Task: estimate the transition-state theory on ωB97M-V//r²SCAN+rVV10 result for the reaction O-H* + Hf(MeCp)2Me(OMe) → O-Hf(MeCp)2Me* + MeOH (Hf(MeCp)2Me(OMe) = methoxo(methyl)bis(methylcyclopentadienyl)hafnium) at a full inhibitor layer of bis(dimethylamino)dimethylsilane (bound by SiMe2(NMe2)2 + H* → SiC4H12N* + C2H7N; 2.1 per nm²), less one molecule per cell, on a-SiO<sub>2</sub> with a surface OH coverage of 4.1 per nm² (supercell area 1.45 nm², p<sub>gas</sub> = 10 Pa) (remark: not checked against measurements; one patch of a glass that a learned potential made; the reference layer relaxed to a lower form; the slab has a lower form; with estimated vibrations).
Answer: log10 of the net rate per site in s⁻¹, ignoring competing reactions (150 °C) 0.1, log10 of the net rate per site in s⁻¹, ignoring competing reactions (250 °C) -0.7 and log10 of the net rate per site in s⁻¹, ignoring competing reactions (350 °C) -1.2

Task: estimate the transition-state theory on r²SCAN+rVV10 result for the reaction MoCl5 → MoCl4* + Cl* at a full inhibitor layer of acetylacetone (enol) (bound by Hacac → C5H7O2* + H*; 2.6 per nm²), less one molecule per cell, on bare TiSi<sub>2</sub>(001) in the C54 phase (supercell area 1.57 nm², p<sub>gas</sub> = 10 Pa) (remark: not checked against measurements; from a constrained structure, not a true saddle; other bonds change too; the inhibitors move aside, over an unknown barrier; the product can fall back, so it assumes a further step that takes 1 s; the slab has a lower form; with estimated vibrations).
Answer: log10 of the net rate per site in s⁻¹, ignoring competing reactions (250 °C) 3.9, log10 of the net rate per site in s⁻¹, ignoring competing reactions (400 °C) 3.5 and log10 of the net rate per site in s⁻¹, ignoring competing reactions (550 °C) 3.3

Task: estimate the transition-state theory on HSE06-D3(BJ)//r²SCAN+rVV10 result for the reaction O-[C3H9Si]* + MoO2Cl2 → O-MoOCl2(O[C3H9Si])* at a full inhibitor layer of (dimethylamino)trimethylsilane (bound by SiMe3(NMe2) + H* → SiC3H9* + C2H7N; 2.5 per nm²), less one molecule per cell, on a-HfO<sub>2</sub> with a surface OH coverage of 6.7 per nm² (supercell area 1.19 nm², p<sub>gas</sub> = 10 Pa) (remark: not checked against measurements; one patch of a glass that a learned potential made; with estimated vibrations).
Answer: log10 of the net rate per site in s⁻¹, ignoring competing reactions (250 °C) -8.9, log10 of the net rate per site in s⁻¹, ignoring competing reactions (400 °C) -5.6 and log10 of the net rate per site in s⁻¹, ignoring competing reactions (550 °C) -5.0

Q: What does transition-state theory on ωB97M-V//r²SCAN+rVV10 give for the reaction Mo(MeCp)(CO)2(NO) → Mo(MeCp)(CO)(NO)* + CO (Mo(MeCp)(CO)2(NO) = dicarbonyl(methylcyclopentadienyl)(nitrosyl)molybdenum) at a full inhibitor layer of aniline (bound by aniline + OH* → C6H6N* + H2O; 4.5 per nm²) on a-Al<sub>2</sub>O<sub>3</sub> with a surface OH coverage of 7.2 per nm² (supercell area 1.11 nm², p<sub>gas</sub> = 10 Pa) (remark: not checked against measurements; a structure isn't fully relaxed; a surface atom is drawn up, over an unknown barrier; from a constrained structure, not a true saddle; one patch of a glass that a learned potential made; the final products' energy is unknown; the slab has a lower form; with estimated vibrations)?
A: The log10 of the net rate per site in s⁻¹, ignoring competing reactions (150 °C) is -70.2, the log10 of the net rate per site in s⁻¹, ignoring competing reactions (250 °C) is -57.3 and the log10 of the net rate per site in s⁻¹, ignoring competing reactions (350 °C) is -48.5.

Q: What does transition-state theory on r²SCAN+rVV10 give for the reaction [C2H5S]* + HfCl4 → Cl* + [C2H5S]HfCl3* at a full inhibitor layer of diethyl sulfide (bound by Et2S → C2H5S* + C2H5*; 2.7 per nm²) on W(110) (clean surface) (supercell area 1.48 nm², p<sub>gas</sub> = 10 Pa) (remark: not checked against measurements; an unconfirmed saddle; the product can fall back, so it assumes a further step that takes 1 s; the separated products may be too high; with estimated vibrations)?
A: The log10 of the net rate per site in s⁻¹, ignoring competing reactions (150 °C) is -6.8, the log10 of the net rate per site in s⁻¹, ignoring competing reactions (250 °C) is -8.2 and the log10 of the net rate per site in s⁻¹, ignoring competing reactions (350 °C) is -9.1.

Task: estimate the transition-state theory on r²SCAN+rVV10 result for the reaction Ru(chd)(CO)3 → Ru(chd)(CO)2* + CO* (Ru(chd)(CO)3 = tricarbonyl(1,3-cyclohexadiene)ruthenium) at a full inhibitor layer of trimethoxy(propyl)silane (bound by Si(nPr)(OMe)3 → SiC6H15O3* + ½ H2; 1.9 per nm²) on Ru(0001) (clean surface) (supercell area 1.57 nm², p<sub>gas</sub> = 10 Pa) (remark: not checked against measurements; from a constrained structure, not a true saddle; the inhibitors move aside, over an unknown barrier; the rate leaves out the wait in a deeper state, so may be far too fast; the top may be a constrained point on the way into the layer; with estimated vibrations).
Answer: log10 of the net rate per site in s⁻¹, ignoring competing reactions (150 °C) -10.4, log10 of the net rate per site in s⁻¹, ignoring competing reactions (250 °C) -8.8 and log10 of the net rate per site in s⁻¹, ignoring competing reactions (350 °C) -7.7

Q: What does transition-state theory on optB88-vdW//r²SCAN+rVV10 give for the reaction RuO4 → RuO3* + O* at a full inhibitor layer of trichloro(propyl)silane (bound by Si(nPr)Cl3 → SiC3H7Cl2* + Cl*; 1.7 per nm²) on pristine (100) surface of TiN (supercell area 1.78 nm², p<sub>gas</sub> = 10 Pa) (remark: not checked against measurements; its electronic state is in doubt; the product can fall back, so it assumes a further step that takes 1 s; with estimated vibrations)?
A: The log10 of the net rate per site in s⁻¹, ignoring competing reactions (150 °C) is -14.4, the log10 of the net rate per site in s⁻¹, ignoring competing reactions (250 °C) is -11.5 and the log10 of the net rate per site in s⁻¹, ignoring competing reactions (350 °C) is -9.5.

Task: estimate the transition-state theory on HSE06-D3(BJ)//r²SCAN+rVV10 result for the reaction N-H* + Hf(MeCp)2Me(OMe) → N-Hf(MeCp)2(OMe)* + CH4 (Hf(MeCp)2Me(OMe) = methoxo(methyl)bis(methylcyclopentadienyl)hafnium) at a full inhibitor layer of acetic acid (bound by AcOH + NH2* → C2H3O2* + NH3; 4.3 per nm²), less one molecule per cell, on a-Si<sub>3</sub>N<sub>4</sub> with an areal density of 4.3 per nm² for NH<sub>2</sub> and 4.3 per nm² for NH (supercell area 1.16 nm², p<sub>gas</sub> = 10 Pa) (remark: not checked against measurements; a spectator ligand has slipped on or left its metal; its edge-sharing tetrahedra may be unusually reactive; one patch of a glass that a learned potential made; the slab has a lower form; with estimated vibrations).
Answer: log10 of the net rate per site in s⁻¹, ignoring competing reactions (150 °C) -18.1, log10 of the net rate per site in s⁻¹, ignoring competing reactions (250 °C) -15.5 and log10 of the net rate per site in s⁻¹, ignoring competing reactions (350 °C) -13.8

Q: What does transition-state theory on r²SCAN+rVV10 give for the reaction [C6H5N]H* + Hf(NMe2)4 → [C6H5N]Hf(NMe2)3* + HNMe2 (Hf(NMe2)4 = tetrakis(dimethylamido)hafnium) at a full inhibitor layer of aniline (bound by aniline + OH* → C6H6N* + H2O; 3.6 per nm²) on wz-CoO(0001) with 5.7 bridging OH nm⁻², as a model of the native oxide on cobalt (supercell area 1.40 nm², p<sub>gas</sub> = 10 Pa) (remark: not checked against measurements; with estimated vibrations)?
A: The log10 of the net rate per site in s⁻¹, ignoring competing reactions (150 °C) is -29.0, the log10 of the net rate per site in s⁻¹, ignoring competing reactions (250 °C) is -24.9 and the log10 of the net rate per site in s⁻¹, ignoring competing reactions (350 °C) is -22.1.

Task: estimate the transition-state theory on ωB97M-V//r²SCAN+rVV10 result for the reaction O-H* + MoO2Cl2 → O-MoO2Cl* + HCl at a full inhibitor layer of butanethiol (bound by BuSH + OH* → C4H9S* + H2O; 2.7 per nm²) on a-TiO<sub>2</sub> with a surface OH coverage of 4.1 per nm² (supercell area 1.46 nm², p<sub>gas</sub> = 10 Pa) (remark: not checked against measurements; an unconfirmed saddle; one patch of a glass that a learned potential made; other bonds change too; the separated products may be too high; with estimated vibrations).
Answer: log10 of the net rate per site in s⁻¹, ignoring competing reactions (250 °C) 4.1, log10 of the net rate per site in s⁻¹, ignoring competing reactions (400 °C) 3.5 and log10 of the net rate per site in s⁻¹, ignoring competing reactions (550 °C) 2.8

Q: What does transition-state theory on r²SCAN+rVV10 give for the reaction Ru(EtCp)2 → C14H17Ru* + H* (by C-H scission; Ru(EtCp)2 = bis(ethylcyclopentadienyl)ruthenium) at a full inhibitor layer of benzotriazole (bound by benzotriazole → C6H4N3* + ½ H2; 4.7 per nm²), less one molecule per cell, on bare Cu(111) (1.48 nm² cell, gas at 10 Pa) (remark: not checked against measurements; assumes that the H is carried off; the inhibitors move aside, over an unknown barrier; with estimated vibrations)?
A: The log10 of the net rate per site in s⁻¹, ignoring competing reactions (150 °C) is -22.8, the log10 of the net rate per site in s⁻¹, ignoring competing reactions (250 °C) is -18.5 and the log10 of the net rate per site in s⁻¹, ignoring competing reactions (350 °C) is -15.6.

Q: What does transition-state theory on rev-vdW-DF2//r²SCAN+rVV10 give for the reaction MoO2Cl2 → MoO2Cl* + Cl* at a full inhibitor layer of benzotriazole (bound by benzotriazole → C6H5N3*; 2.0 per nm²), less one molecule per cell, on bare Mo(110) (1.54 nm² cell, gas at 10 Pa) (remark: not checked against measurements; an upper limit; with estimated vibrations)?
A: The log10 of the net rate per site in s⁻¹, ignoring competing reactions (250 °C) is 4.2, the log10 of the net rate per site in s⁻¹, ignoring competing reactions (400 °C) is 4.2 and the log10 of the net rate per site in s⁻¹, ignoring competing reactions (550 °C) is 4.1.

Q: What does transition-state theory on optB88-vdW//r²SCAN+rVV10 give for the reaction Ru(tmm)(CO)3 → Ru(tmm)(CO)2* + CO* (Ru(tmm)(CO)3 = tricarbonyl(trimethylenemethane)ruthenium) at a full inhibitor layer of (dimethylamino)trimethylsilane (bound by SiMe3(NMe2) → SiC5H14N* + ½ H2; 0.9 per nm²) on pristine NiSi(010) in the Pnma setting, where b is the smallest lattice parameter (supercell area 1.13 nm², p<sub>gas</sub> = 10 Pa) (remark: not checked against measurements; the product can fall back, so it assumes a further step that takes 1 s; the slab has a lower form; with estimated vibrations)?
A: The log10 of the net rate per site in s⁻¹, ignoring competing reactions (150 °C) is 4.1, the log10 of the net rate per site in s⁻¹, ignoring competing reactions (250 °C) is 0.9 and the log10 of the net rate per site in s⁻¹, ignoring competing reactions (350 °C) is -1.8.

Q: What does transition-state theory on ωB97M-V//r²SCAN+rVV10 give for the reaction MoOF4 → MoOF3* + F* on OH-terminated a-MoO<sub>3</sub> (4.1 OH/nm²) as a model for molybdenum native oxide (supercell area 1.46 nm², p<sub>gas</sub> = 10 Pa) (remark: r2SCAN+rVV10 missed its lab check on sticking probabilities; from a constrained structure, not a true saddle; one patch of a glass that a learned potential made; the product can fall back, so it assumes a further step that takes 1 s; with estimated vibrations)?
A: The log10 of the net rate per site in s⁻¹, ignoring competing reactions (150 °C) is -5.4, the log10 of the net rate per site in s⁻¹, ignoring competing reactions (250 °C) is -5.6, the log10 of the net rate per site in s⁻¹, ignoring competing reactions (350 °C) is -6.7 and the log10 of the net rate per site in s⁻¹, ignoring competing reactions (450 °C) is -7.6.

Q: What does transition-state theory on HSE06-D3(BJ)//r²SCAN+rVV10 give for the reaction Si-H* + Si2H6 → Si-SiH2(SiH3)* + H2 on Si0.5Ge0.5(100)-(2×1), with one H on each dimer atom (1.22 nm² cell, gas at 10 Pa) (remark: r2SCAN+rVV10 missed its lab check on sticking probabilities; one random arrangement of the alloy; other bonds change too; with estimated vibrations)?
A: The log10 of the net rate per site in s⁻¹, ignoring competing reactions (150 °C) is -18.8, the log10 of the net rate per site in s⁻¹, ignoring competing reactions (250 °C) is -15.0, the log10 of the net rate per site in s⁻¹, ignoring competing reactions (350 °C) is -12.4 and the log10 of the net rate per site in s⁻¹, ignoring competing reactions (450 °C) is -10.5.

Q: What does transition-state theory on rev-vdW-DF2//r²SCAN+rVV10 give for the reaction O-H* + Ru(PhEt)(Et-chd) → O-Ru(Et-chd)(PhEt·H)* (Ru(PhEt)(Et-chd) = (1-ethyl-1,4-cyclohexadiene)(ethylbenzene)ruthenium) on Cu2O(100) with 5.6 bridging OH per nm² (a model of copper's native oxide) (1.43 nm² cell, gas at 10 Pa) (remark: this method missed its lab check on sticking probabilities; a lower path may exist; crowded by its periodic images; the product can fall back, so it assumes a further step that takes 1 s; with estimated vibrations)?
A: The log10 of the net rate per site in s⁻¹, ignoring competing reactions (150 °C) is -17.9, the log10 of the net rate per site in s⁻¹, ignoring competing reactions (250 °C) is -17.5, the log10 of the net rate per site in s⁻¹, ignoring competing reactions (350 °C) is -17.2 and the log10 of the net rate per site in s⁻¹, ignoring competing reactions (450 °C) is -17.0.

Q: What does transition-state theory on HSE06-D3(BJ)//r²SCAN+rVV10 give for the reaction AcOH → C2H3O2* + H* (AcOH = acetic acid) on AlN(0001), with NH2 on three in four of the top Al atoms and NH3 on the rest (1.00 nm² cell, gas at 10 Pa) (remark: r2SCAN+rVV10 missed its lab check on sticking probabilities; the polar slab has an unscreened field; the product can fall back, so it assumes a further step that takes 1 s)?
A: The log10 of the net rate per site in s⁻¹, ignoring competing reactions (150 °C) is -4.0, the log10 of the net rate per site in s⁻¹, ignoring competing reactions (250 °C) is -5.8, the log10 of the net rate per site in s⁻¹, ignoring competing reactions (350 °C) is -6.9 and the log10 of the net rate per site in s⁻¹, ignoring competing reactions (450 °C) is -7.7.

Task: estimate the transition-state theory on optB88-vdW//r²SCAN+rVV10 result for the reaction O-H* + HfCp(NMe2)3 → O-Hf(C5H5)(NMe2)2* + HNMe2 (HfCp(NMe2)3 = (cyclopentadienyl)tris(dimethylamido)hafnium) on a-Ta<sub>2</sub>O<sub>5</sub> with a surface OH coverage of 4.7 per nm² (supercell area 1.27 nm², p<sub>gas</sub> = 10 Pa) (remark: r2SCAN+rVV10 missed its lab check on sticking probabilities; an upper limit; no saddle was found; one patch of a glass that a learned potential made; the slab has a lower form).
Answer: log10 of the net rate per site in s⁻¹, ignoring competing reactions (150 °C) 4.1, log10 of the net rate per site in s⁻¹, ignoring competing reactions (250 °C) 4.1, log10 of the net rate per site in s⁻¹, ignoring competing reactions (350 °C) 4.0 and log10 of the net rate per site in s⁻¹, ignoring competing reactions (450 °C) 4.0

Q: What does transition-state theory on HSE06-D3(BJ)//r²SCAN+rVV10 give for the reaction [C6H6N]* + MoO2Cl2 → Cl* + [C6H6N]MoO2Cl at a full inhibitor layer of aniline (bound by aniline + OH* → C6H6N* + H2O; 4.3 per nm²), less one molecule per cell, on a-InGaZnO<sub>4</sub> with a surface OH coverage of 6.9 per nm² (supercell area 1.16 nm², p<sub>gas</sub> = 10 Pa) (remark: not checked against measurements; an unconfirmed saddle; in the adsorbed product the ligand only bridges to the surface; one patch of a glass that a learned potential made; the slab has a lower form; with estimated vibrations)?
A: The log10 of the net rate per site in s⁻¹, ignoring competing reactions (250 °C) is -3.0, the log10 of the net rate per site in s⁻¹, ignoring competing reactions (400 °C) is -1.2 and the log10 of the net rate per site in s⁻¹, ignoring competing reactions (550 °C) is -0.1.